Relaxed structures from a DFT study of an ordered alloy with N on 1 of 8 P sites in InP (F-43m); neutral In8P7N cell of symmetry F-43m, in tension along [111]

They can include metastable forms, forms that only their symmetry keeps from distorting, and reference structures, such as a clean host or a free molecule. Many lattices were held, and may come from another functional.

The crystal with its guest (In8P7N), relaxed in r2SCAN with its tensile strain held at 1% and its other strains free:
{"group": "R3m", "cell": {"a": 8.174, "c": 20.271}, "sites": [["In", "3a", 0, 0, 0.0117], ["In", "3a", 0, 0, 0.4998], ["In", "9b", 0.0021, 0.5011, 0.0005], ["In", "9b", 0.1814, 0.3629, 0.8299], ["N", "3a", 0, 0, 0.1252], ["P", "3a", 0, 0, 0.6247], ["P", "9b", 0.0026, 0.5013, 0.6241], ["P", "9b", 0.1677, 0.3354, 0.4584]]}

The crystal with its guest (In8P7N), relaxed in r2SCAN with its tensile strain held at 2.5% and its other strains free:
{"group": "R3m", "cell": {"a": 8.149, "c": 20.572}, "sites": [["In", "3a", 0, 0, 0.0126], ["In", "3a", 0, 0, 0.5005], ["In", "9b", 0.0026, 0.5013, 0.0007], ["In", "9b", 0.1811, 0.3622, 0.8303], ["N", "3a", 0, 0, 0.1254], ["P", "3a", 0, 0, 0.6243], ["P", "9b", 0.0033, 0.5016, 0.6238], ["P", "9b", 0.1674, 0.3349, 0.4576]]}

The crystal with its guest (In8P7N), relaxed in r2SCAN with its tensile strain held at 5% and its other strains free:
{"group": "R3m", "cell": {"a": 8.11, "c": 21.074}, "sites": [["In", "3a", 0, 0, 0.0139], ["In", "3a", 0, 0, 0.5016], ["In", "9b", 0.0032, 0.5016, 0.0011], ["In", "9b", 0.1806, 0.3612, 0.8306], ["N", "3a", 0, 0, 0.1257], ["P", "3a", 0, 0, 0.6238], ["P", "9b", 0.0042, 0.5021, 0.6233], ["P", "9b", 0.167, 0.334, 0.4566]]}

The crystal with its guest (In8P7N), relaxed in r2SCAN with its tensile strain held at 7.5% and its other strains free:
{"group": "R3m", "cell": {"a": 8.074, "c": 21.576}, "sites": [["In", "3a", 0, 0, 0.4976], ["In", "3a", 0, 0, 0.9864], ["In", "9b", 0.0281, 0.514, 0.5026], ["In", "9b", 0.1684, 0.3368, 0.3317], ["N", "3a", 0, 0, 0.8737], ["P", "3a", 0, 0, 0.3766], ["P", "9b", 0.0003, 0.5002, 0.8774], ["P", "9b", 0.1689, 0.3377, 0.7102]]}

The crystal with its guest (In8P7N), relaxed in r2SCAN with its tensile strain held at 12.5% and its other strains free:
{"group": "R3m", "cell": {"a": 8.073, "c": 22.579}, "sites": [["In", "3a", 0, 0, 0.0239], ["In", "3a", 0, 0, 0.4989], ["In", "9b", 0.0042, 0.5021, 0.9943], ["In", "9b", 0.0359, 0.518, 0.5003], ["N", "3a", 0, 0, 0.8562], ["P", "3a", 0, 0, 0.3768], ["P", "9b", 0.004, 0.502, 0.8754], ["P", "9b", 0.0148, 0.5074, 0.3781]]}

The crystal with its guest (In8P7N), relaxed in r2SCAN with its tensile strain held at 8.75% and its other strains free:
{"group": "R3m", "cell": {"a": 8.064, "c": 21.827}, "sites": [["In", "3a", 0, 0, 0.4973], ["In", "3a", 0, 0, 0.9877], ["In", "9b", 0.0286, 0.5143, 0.5027], ["In", "9b", 0.1683, 0.3367, 0.3313], ["N", "3a", 0, 0, 0.873], ["P", "3a", 0, 0, 0.3766], ["P", "9b", 0.0001, 0.5001, 0.8775], ["P", "9b", 0.1685, 0.3369, 0.7103]]}

The crystal with its guest (In8P7N), relaxed in r2SCAN with its tensile strain held at 11.25% and its other strains free:
{"group": "R3m", "cell": {"a": 8.081, "c": 22.329}, "sites": [["In", "3a", 0, 0, 0.0214], ["In", "3a", 0, 0, 0.4987], ["In", "9b", 0.0038, 0.5019, 0.9944], ["In", "9b", 0.0361, 0.5181, 0.5006], ["N", "3a", 0, 0, 0.8583], ["P", "3a", 0, 0, 0.3767], ["P", "9b", 0.0038, 0.5019, 0.8753], ["P", "9b", 0.0137, 0.5069, 0.3779]]}

The crystal with its guest (In8P7N), relaxed in r2SCAN with its tensile strain held at 10.63% and its other strains free:
{"group": "R3m", "cell": {"a": 8.087, "c": 22.204}, "sites": [["In", "3a", 0, 0, 0.5016], ["In", "3a", 0, 0, 0.9796], ["In", "9b", 0.1684, 0.3367, 0.339], ["In", "9b", 0.1847, 0.3695, 0.8323], ["N", "3a", 0, 0, 0.1409], ["P", "3a", 0, 0, 0.6235], ["P", "9b", 0.1684, 0.3367, 0.4581], ["P", "9b", 0.1733, 0.3466, 0.9554]]}

The crystal with its guest (In8P7N), relaxed in r2SCAN with its tensile strain held at 10.32% and its other strains free:
{"group": "R3m", "cell": {"a": 8.053, "c": 22.142}, "sites": [["In", "3a", 0, 0, 0.01], ["In", "3a", 0, 0, 0.5031], ["In", "9b", 0.0031, 0.5015, 0.0025], ["In", "9b", 0.1813, 0.3627, 0.8304], ["N", "3a", 0, 0, 0.1283], ["P", "3a", 0, 0, 0.6234], ["P", "9b", 0.0001, 0.5001, 0.1225], ["P", "9b", 0.0023, 0.5012, 0.623]]}

The crystal with its guest (In8P7N), relaxed in r2SCAN with its tensile strain held at 10.32% and its other strains free:
{"group": "R3m", "cell": {"a": 8.087, "c": 22.142}, "sites": [["In", "3a", 0, 0, 0.5014], ["In", "3a", 0, 0, 0.9812], ["In", "9b", 0.1684, 0.3367, 0.3388], ["In", "9b", 0.1847, 0.3694, 0.8323], ["N", "3a", 0, 0, 0.1399], ["P", "3a", 0, 0, 0.6233], ["P", "9b", 0.1685, 0.3369, 0.4581], ["P", "9b", 0.173, 0.3459, 0.9555]]}

The crystal with its guest (In8P7N), relaxed in r2SCAN with its tensile strain held at 10% and its other strains free:
{"group": "R3m", "cell": {"a": 8.055, "c": 22.078}, "sites": [["In", "3a", 0, 0, 0.4969], ["In", "3a", 0, 0, 0.9893], ["In", "9b", 0.029, 0.5145, 0.5028], ["In", "9b", 0.1683, 0.3367, 0.331], ["N", "3a", 0, 0, 0.8721], ["P", "3a", 0, 0, 0.3766], ["P", "9b", 0.1667, 0.3335, 0.2109], ["P", "9b", 0.1681, 0.3362, 0.7104]]}

The crystal with its guest (In8P7N), relaxed in r2SCAN with its tensile strain held at 12.82% and its other strains free:
{"group": "R3m", "cell": {"a": 8.07, "c": 22.644}, "sites": [["In", "3a", 0, 0, 0.0244], ["In", "3a", 0, 0, 0.4987], ["In", "9b", 0.0039, 0.5019, 0.994], ["In", "9b", 0.0361, 0.5181, 0.5005], ["N", "3a", 0, 0, 0.8564], ["P", "3a", 0, 0, 0.3766], ["P", "9b", 0.0038, 0.5019, 0.8754], ["P", "9b", 0.0152, 0.5076, 0.3782]]}

The crystal with its guest (In8P7N), relaxed in r2SCAN with its tensile strain held at 15.32% and its other strains free:
{"group": "R3m", "cell": {"a": 8.058, "c": 23.145}, "sites": [["In", "3a", 0, 0, 0.4998], ["In", "3a", 0, 0, 0.9738], ["In", "9b", 0.1691, 0.3382, 0.3391], ["In", "9b", 0.1843, 0.3686, 0.8335], ["N", "3a", 0, 0, 0.1464], ["P", "3a", 0, 0, 0.6235], ["P", "9b", 0.169, 0.3379, 0.4576], ["P", "9b", 0.1747, 0.3493, 0.9553]]}

The crystal with its guest (In8P7N), relaxed in r2SCAN with its tensile strain held at 17.82% and its other strains free:
{"group": "R3m", "cell": {"a": 8.043, "c": 23.647}, "sites": [["In", "3a", 0, 0, 0.4987], ["In", "3a", 0, 0, 0.9731], ["In", "9b", 0.1692, 0.3384, 0.3387], ["In", "9b", 0.1839, 0.3678, 0.8335], ["N", "3a", 0, 0, 0.1482], ["P", "3a", 0, 0, 0.6239], ["P", "9b", 0.1692, 0.3384, 0.4576], ["P", "9b", 0.1751, 0.3502, 0.9555]]}

The crystal with its guest (In8P7N), relaxed in r2SCAN with its tensile strain held at 20.32% and its other strains free:
{"group": "R3m", "cell": {"a": 8.046, "c": 24.149}, "sites": [["In", "3a", 0, 0, 0.029], ["In", "3a", 0, 0, 0.5085], ["In", "9b", 0.0076, 0.5038, 0.9952], ["In", "9b", 0.0343, 0.5171, 0.4983], ["N", "3a", 0, 0, 0.8478], ["P", "3a", 0, 0, 0.3751], ["P", "9b", 0.0093, 0.5046, 0.8759], ["P", "9b", 0.0173, 0.5087, 0.3772]]}

The crystal with its guest (In8P7N), relaxed in PBEsol with its tensile strain held at 1% and its other strains free:
{"group": "R3m", "cell": {"a": 8.137, "c": 20.181}, "sites": [["In", "3a", 0, 0, 0.5003], ["In", "3a", 0, 0, 0.988], ["In", "9b", 0.03, 0.515, 0.5035], ["In", "9b", 0.1678, 0.3356, 0.3328], ["N", "3a", 0, 0, 0.8748], ["P", "3a", 0, 0, 0.3754], ["P", "9b", 0.0025, 0.5012, 0.8749], ["P", "9b", 0.1682, 0.3364, 0.7093]]}

The crystal with its guest (In8P7N), relaxed in PBEsol with its tensile strain held at 2.5% and its other strains free:
{"group": "R3m", "cell": {"a": 8.109, "c": 20.48}, "sites": [["In", "3a", 0, 0, 0.0129], ["In", "3a", 0, 0, 0.5004], ["In", "9b", 0.0028, 0.5014, 0.0008], ["In", "9b", 0.1814, 0.3627, 0.8302], ["N", "3a", 0, 0, 0.1253], ["P", "3a", 0, 0, 0.6243], ["P", "9b", 0.0038, 0.5019, 0.6236], ["P", "9b", 0.1676, 0.3353, 0.4577]]}

The crystal with its guest (In8P7N), relaxed in PBEsol with its tensile strain held at 5% and its other strains free:
{"group": "R3m", "cell": {"a": 8.066, "c": 20.98}, "sites": [["In", "3a", 0, 0, 0.0145], ["In", "3a", 0, 0, 0.5016], ["In", "9b", 0.0036, 0.5018, 0.0012], ["In", "9b", 0.1808, 0.3617, 0.8307], ["N", "3a", 0, 0, 0.1256], ["P", "3a", 0, 0, 0.6237], ["P", "9b", 0.005, 0.5025, 0.6231], ["P", "9b", 0.1672, 0.3344, 0.4566]]}

The crystal with its guest (In8P7N), relaxed in PBEsol with its tensile strain held at 7.5% and its other strains free:
{"group": "R3m", "cell": {"a": 8.03, "c": 21.479}, "sites": [["In", "3a", 0, 0, 0.4974], ["In", "3a", 0, 0, 0.985], ["In", "9b", 0.028, 0.514, 0.5025], ["In", "9b", 0.1687, 0.3375, 0.3317], ["N", "3a", 0, 0, 0.8741], ["P", "3a", 0, 0, 0.3767], ["P", "9b", 0.0004, 0.5002, 0.8776], ["P", "9b", 0.1695, 0.339, 0.7105]]}

The crystal with its guest (In8P7N), relaxed in PBEsol with its tensile strain held at 10% and its other strains free:
{"group": "R3m", "cell": {"a": 8.001, "c": 21.979}, "sites": [["In", "3a", 0, 0, 0.4969], ["In", "3a", 0, 0, 0.9856], ["In", "9b", 0.0283, 0.5142, 0.5025], ["In", "9b", 0.1687, 0.3375, 0.3312], ["N", "3a", 0, 0, 0.8732], ["P", "3a", 0, 0, 0.377], ["P", "9b", 0, 0.5, 0.8781], ["P", "9b", 0.1694, 0.3388, 0.7107]]}

The crystal with its guest (In8P7N), relaxed in PBEsol with its tensile strain held at 12.5% and its other strains free:
{"group": "R3m", "cell": {"a": 8.029, "c": 22.478}, "sites": [["In", "3a", 0, 0, 0.0236], ["In", "3a", 0, 0, 0.4987], ["In", "9b", 0.0045, 0.5022, 0.994], ["In", "9b", 0.0357, 0.5179, 0.5002], ["N", "3a", 0, 0, 0.8572], ["P", "3a", 0, 0, 0.377], ["P", "9b", 0.0043, 0.5022, 0.8754], ["P", "9b", 0.0156, 0.5078, 0.3782]]}

The crystal with its guest (In8P7N), relaxed in PBEsol with its tensile strain held at 8.75% and its other strains free:
{"group": "R3m", "cell": {"a": 8.016, "c": 21.729}, "sites": [["In", "3a", 0, 0, 0.0144], ["In", "3a", 0, 0, 0.5028], ["In", "9b", 0.0041, 0.5021, 0.002], ["In", "9b", 0.1808, 0.3617, 0.8308], ["N", "3a", 0, 0, 0.1264], ["P", "3a", 0, 0, 0.6232], ["P", "9b", 0.0054, 0.5027, 0.6227], ["P", "9b", 0.1668, 0.3336, 0.4556]]}

The crystal with its guest (In8P7N), relaxed in PBEsol with its tensile strain held at 11.25% and its other strains free:
{"group": "R3m", "cell": {"a": 7.99, "c": 22.229}, "sites": [["In", "3a", 0, 0, 0.4965], ["In", "3a", 0, 0, 0.9871], ["In", "9b", 0.0288, 0.5144, 0.5027], ["In", "9b", 0.1687, 0.3374, 0.3309], ["N", "3a", 0, 0, 0.8725], ["P", "3a", 0, 0, 0.3769], ["P", "9b", 0.1668, 0.3336, 0.2115], ["P", "9b", 0.169, 0.3379, 0.7106]]}

The crystal with its guest (In8P7N), relaxed in PBEsol with its tensile strain held at 11.87% and its other strains free:
{"group": "R3m", "cell": {"a": 7.987, "c": 22.353}, "sites": [["In", "3a", 0, 0, 0.4964], ["In", "3a", 0, 0, 0.9884], ["In", "9b", 0.0292, 0.5146, 0.5029], ["In", "9b", 0.1687, 0.3373, 0.3306], ["N", "3a", 0, 0, 0.8718], ["P", "3a", 0, 0, 0.3768], ["P", "9b", 0.1669, 0.3339, 0.2114], ["P", "9b", 0.1686, 0.3371, 0.7106]]}

The crystal with its guest (In8P7N), relaxed in PBEsol with its tensile strain held at 12.18% and its other strains free:
{"group": "R3m", "cell": {"a": 8.031, "c": 22.415}, "sites": [["In", "3a", 0, 0, 0.5015], ["In", "3a", 0, 0, 0.9775], ["In", "9b", 0.1687, 0.3374, 0.3393], ["In", "9b", 0.1845, 0.3691, 0.8331], ["N", "3a", 0, 0, 0.1421], ["P", "3a", 0, 0, 0.623], ["P", "9b", 0.1688, 0.3375, 0.4579], ["P", "9b", 0.1743, 0.3487, 0.955]]}

The crystal with its guest (In8P7N), relaxed in PBEsol with its tensile strain held at 11.87% and its other strains free:
{"group": "R3m", "cell": {"a": 8.034, "c": 22.353}, "sites": [["In", "3a", 0, 0, 0.5016], ["In", "3a", 0, 0, 0.9784], ["In", "9b", 0.1686, 0.3372, 0.3393], ["In", "9b", 0.1846, 0.3692, 0.8329], ["N", "3a", 0, 0, 0.1413], ["P", "3a", 0, 0, 0.6231], ["P", "9b", 0.1688, 0.3375, 0.4579], ["P", "9b", 0.1741, 0.3482, 0.955]]}

The crystal with its guest (In8P7N), relaxed in PBEsol with its tensile strain held at 11.56% and its other strains free:
{"group": "R3m", "cell": {"a": 7.994, "c": 22.291}, "sites": [["In", "3a", 0, 0, 0.4964], ["In", "3a", 0, 0, 0.9892], ["In", "9b", 0.0294, 0.5147, 0.5029], ["In", "9b", 0.1686, 0.3373, 0.3305], ["N", "3a", 0, 0, 0.8717], ["P", "3a", 0, 0, 0.3768], ["P", "9b", 0.1668, 0.3336, 0.2112], ["P", "9b", 0.1683, 0.3366, 0.7107]]}

The crystal with its guest (In8P7N), relaxed in RPBE with its tensile strain held at 1% and its other strains free:
{"group": "R3m", "cell": {"a": 8.333, "c": 20.659}, "sites": [["In", "3a", 0, 0, 0.5003], ["In", "3a", 0, 0, 0.9888], ["In", "9b", 0.0285, 0.5142, 0.5033], ["In", "9b", 0.1676, 0.3353, 0.3329], ["N", "3a", 0, 0, 0.8748], ["P", "3a", 0, 0, 0.3753], ["P", "9b", 0.0014, 0.5007, 0.8751], ["P", "9b", 0.1676, 0.3351, 0.709]]}

The crystal with its guest (In8P7N), relaxed in RPBE with its tensile strain held at 2.5% and its other strains free:
{"group": "R3m", "cell": {"a": 8.31, "c": 20.966}, "sites": [["In", "3a", 0, 0, 0.4996], ["In", "3a", 0, 0, 0.9882], ["In", "9b", 0.0281, 0.514, 0.503], ["In", "9b", 0.1678, 0.3356, 0.3326], ["N", "3a", 0, 0, 0.8746], ["P", "3a", 0, 0, 0.3757], ["P", "9b", 0.001, 0.5005, 0.8757], ["P", "9b", 0.1678, 0.3355, 0.7093]]}

The crystal with its guest (In8P7N), relaxed in RPBE with its tensile strain held at 5% and its other strains free:
{"group": "R3m", "cell": {"a": 8.273, "c": 21.477}, "sites": [["In", "3a", 0, 0, 0.4987], ["In", "3a", 0, 0, 0.9878], ["In", "9b", 0.0278, 0.5139, 0.5028], ["In", "9b", 0.168, 0.3361, 0.3321], ["N", "3a", 0, 0, 0.874], ["P", "3a", 0, 0, 0.3761], ["P", "9b", 0.0004, 0.5002, 0.8765], ["P", "9b", 0.1681, 0.3361, 0.7096]]}

The crystal with its guest (In8P7N), relaxed in RPBE with its tensile strain held at 7.5% and its other strains free:
{"group": "R3m", "cell": {"a": 8.247, "c": 21.988}, "sites": [["In", "3a", 0, 0, 0.0104], ["In", "3a", 0, 0, 0.502], ["In", "9b", 0.0028, 0.5014, 0.0018], ["In", "9b", 0.181, 0.362, 0.8304], ["N", "3a", 0, 0, 0.1271], ["P", "3a", 0, 0, 0.6238], ["P", "9b", 0.0019, 0.501, 0.6235], ["P", "9b", 0.1667, 0.3334, 0.4564]]}

The crystal with its guest (In8P7N), relaxed in RPBE with its tensile strain held at 10% and its other strains free:
{"group": "R3m", "cell": {"a": 8.254, "c": 22.5}, "sites": [["In", "3a", 0, 0, 0.0212], ["In", "3a", 0, 0, 0.4999], ["In", "9b", 0.0045, 0.5022, 0.9948], ["In", "9b", 0.0368, 0.5184, 0.5006], ["N", "3a", 0, 0, 0.8595], ["P", "3a", 0, 0, 0.3767], ["P", "9b", 0.0041, 0.5021, 0.875], ["P", "9b", 0.013, 0.5065, 0.3773]]}

The crystal with its guest (In8P7N), relaxed in RPBE with its tensile strain held at 6.25% and its other strains free:
{"group": "R3m", "cell": {"a": 8.26, "c": 21.733}, "sites": [["In", "3a", 0, 0, 0.0113], ["In", "3a", 0, 0, 0.5017], ["In", "9b", 0.0028, 0.5014, 0.0016], ["In", "9b", 0.1808, 0.3616, 0.8305], ["N", "3a", 0, 0, 0.1265], ["P", "3a", 0, 0, 0.6238], ["P", "9b", 0.0023, 0.5011, 0.6236], ["P", "9b", 0.1668, 0.3336, 0.4566]]}

The crystal with its guest (In8P7N), relaxed in RPBE with its tensile strain held at 8.75% and its other strains free:
{"group": "R3m", "cell": {"a": 8.262, "c": 22.244}, "sites": [["In", "3a", 0, 0, 0.0172], ["In", "3a", 0, 0, 0.4995], ["In", "9b", 0.0035, 0.5018, 0.9951], ["In", "9b", 0.0365, 0.5182, 0.5012], ["N", "3a", 0, 0, 0.8621], ["P", "3a", 0, 0, 0.3764], ["P", "9b", 0.0035, 0.5018, 0.8749], ["P", "9b", 0.0113, 0.5057, 0.3771]]}

The crystal with its guest (In8P7N), relaxed in RPBE with its tensile strain held at 8.43% and its other strains free:
{"group": "R3m", "cell": {"a": 8.263, "c": 22.179}, "sites": [["In", "3a", 0, 0, 0.0155], ["In", "3a", 0, 0, 0.4995], ["In", "9b", 0.0031, 0.5016, 0.9952], ["In", "9b", 0.0363, 0.5181, 0.5013], ["N", "3a", 0, 0, 0.8629], ["P", "3a", 0, 0, 0.3764], ["P", "9b", 0.0034, 0.5017, 0.8749], ["P", "9b", 0.0107, 0.5054, 0.3771]]}

The crystal with its guest (In8P7N), relaxed in RPBE with its tensile strain held at 8.12% and its other strains free:
{"group": "R3m", "cell": {"a": 8.245, "c": 22.115}, "sites": [["In", "3a", 0, 0, 0.0068], ["In", "3a", 0, 0, 0.502], ["In", "9b", 0.002, 0.501, 0.0024], ["In", "9b", 0.1816, 0.3632, 0.8305], ["N", "3a", 0, 0, 0.1286], ["P", "3a", 0, 0, 0.6238], ["P", "9b", 0.1668, 0.3335, 0.9567], ["P", "9b", 0.1669, 0.3337, 0.4566]]}

The crystal with its guest (In8P7N), relaxed in RPBE with its tensile strain held at 10.93% and its other strains free:
{"group": "R3m", "cell": {"a": 8.245, "c": 22.69}, "sites": [["In", "3a", 0, 0, 0.5003], ["In", "3a", 0, 0, 0.9772], ["In", "9b", 0.1688, 0.3377, 0.3388], ["In", "9b", 0.1851, 0.3702, 0.8328], ["N", "3a", 0, 0, 0.1415], ["P", "3a", 0, 0, 0.6236], ["P", "9b", 0.1686, 0.3373, 0.4583], ["P", "9b", 0.1736, 0.3473, 0.9559]]}

The crystal with its guest (In8P7N), relaxed in RPBE with its tensile strain held at 13.43% and its other strains free:
{"group": "R3m", "cell": {"a": 8.231, "c": 23.201}, "sites": [["In", "3a", 0, 0, 0.4987], ["In", "3a", 0, 0, 0.9746], ["In", "9b", 0.1694, 0.3387, 0.3388], ["In", "9b", 0.1849, 0.3699, 0.8334], ["N", "3a", 0, 0, 0.1441], ["P", "3a", 0, 0, 0.6238], ["P", "9b", 0.1691, 0.3382, 0.4581], ["P", "9b", 0.1743, 0.3486, 0.956]]}

The crystal with its guest (In8P7N), relaxed in RPBE with its tensile strain held at 15.93% and its other strains free:
{"group": "R3m", "cell": {"a": 8.222, "c": 23.713}, "sites": [["In", "3a", 0, 0, 0.4965], ["In", "3a", 0, 0, 0.9732], ["In", "9b", 0.1698, 0.3395, 0.3385], ["In", "9b", 0.1846, 0.3692, 0.8338], ["N", "3a", 0, 0, 0.1466], ["P", "3a", 0, 0, 0.6242], ["P", "9b", 0.1696, 0.3392, 0.458], ["P", "9b", 0.1746, 0.3492, 0.9562]]}

The crystal with its guest (In8P7N), relaxed in RPBE with its tensile strain held at 18.43% and its other strains free:
{"group": "R3m", "cell": {"a": 8.218, "c": 24.224}, "sites": [["In", "3a", 0, 0, 0.4895], ["In", "3a", 0, 0, 0.9717], ["In", "9b", 0.1708, 0.3415, 0.3382], ["In", "9b", 0.1845, 0.3689, 0.835], ["N", "3a", 0, 0, 0.1496], ["P", "3a", 0, 0, 0.6257], ["P", "9b", 0.1715, 0.3429, 0.4579], ["P", "9b", 0.1751, 0.3501, 0.9567]]}

The crystal with its guest (In8P7N), relaxed in RPBE with its tensile strain held at 20.93% and its other strains free:
{"group": "R3m", "cell": {"a": 8.22, "c": 24.735}, "sites": [["In", "3a", 0, 0, 0.481], ["In", "3a", 0, 0, 0.971], ["In", "9b", 0.171, 0.342, 0.338], ["In", "9b", 0.1844, 0.3689, 0.836], ["N", "3a", 0, 0, 0.1522], ["P", "3a", 0, 0, 0.6285], ["P", "9b", 0.1734, 0.3468, 0.458], ["P", "9b", 0.1754, 0.3508, 0.9572]]}

The crystal with its guest (In8P7N), relaxed in RPBE with its tensile strain held at 17.03% and its other strains free:
{"group": "R3m", "cell": {"a": 8.22, "c": 23.938}, "sites": [["In", "3a", 0, 0, 0.4945], ["In", "3a", 0, 0, 0.9724], ["In", "9b", 0.1701, 0.3403, 0.3383], ["In", "9b", 0.1844, 0.3689, 0.8344], ["N", "3a", 0, 0, 0.1479], ["P", "3a", 0, 0, 0.6245], ["P", "9b", 0.1702, 0.3404, 0.458], ["P", "9b", 0.1748, 0.3496, 0.9562]]}
